Computed values

a-InGaZnO₄, O atom (bonded to 1 In, 1 Ga and 1 Zn; to 2 In and 1 Ga without the defect; 3.33 Å from the defect) at interstitial H (charge -1; as a hydroxyl; nearest metals Ga at 2.4 Å, In at 2.6 Å, Ga at 2.7 Å, Zn at 2.8 Å and In at 3.3 Å) by r2SCAN meta-GGA (remark: such values missed their lab check; a learned potential made the glass; it may ionize in a larger cell; metals trap two of the electrons, and in HSE06 such forms are almost never as stable as charge +1) → ¹⁷O quadrupole coupling C_Q (eQV_zz/h) 3.32 MHz, quadrupolar asymmetry 0.62